Simulation summary

C2 Ge3 Si4 Sn1 (space group #8), +1% uniaxial deformation along [001] | SevenNet-l3i5 (machine-learned potential) | energy relative to the unstrained structure: 0.684 meV atom⁻¹ | axial stress under uniaxial loading (tensile positive): 1.235 GPa
anatase (titanium(IV) oxide), +2% biaxial (001) strain at constant perpendicular cell length | LDA | energy relative to the unstrained structure: 13.52 meV atom⁻¹ | mean in-plane stress (negative in compression): 9.872 GPa
tetragonal perovskite lead(II) titanate, -0.8% (001) biaxial strain | PBEsol | energy relative to the unstrained structure: 0.359 meV atom⁻¹ | mean in-plane stress (negative in compression): -0.805 GPa
willemite-II trisilicon tetranitride, +3% (001) biaxial strain | vdW-DF-C09 | energy relative to the unstrained structure: 18.70 meV atom⁻¹ | mean in-plane stress (negative in compression): 10.38 GPa
Cd2 Mg1 O4 Zn1 (space group #156), +2.4% (101̄0) biaxial strain | PBE | energy relative to the unstrained structure: 7.170 meV atom⁻¹ | mean in-plane stress (negative in compression): 3.269 GPa
eta2-AlCu (space group C2/m), -1.2% biaxial strain in the (001) plane | EAM (force field) | energy relative to the unstrained structure: 3.675 meV atom⁻¹ | mean in-plane stress (negative in compression): -3.162 GPa
ordered Cd₀.₇₅Zn₀.₂₅S (space group #215), +1% (001) biaxial strain | Stillinger-Weber (force field) | energy relative to the unstrained structure: 1.749 meV atom⁻¹ | mean in-plane stress (negative in compression): 1.165 GPa
Al1 Bi1 Ga1 In1 Sb4 (space group #39), -2% (100) biaxial strain | PET-OMat-S (machine-learned potential) | energy relative to the unstrained structure: 3.829 meV atom⁻¹ | mean in-plane stress (negative in compression): -0.805 GPa